First-principles data

monoclinic zirconium dioxide [P21/c], substitutional palladium on the zirconium site, charge -1, spin 1/2, about C1 symmetry, nucleus: Zr with 7 O at 2.00 to 2.32 Å, 3.94 Å from the atom with the most spin by DD-PBE0 on HSE06 geometries -> spin density integrated over the atom's Voronoi cell 0.010 electrons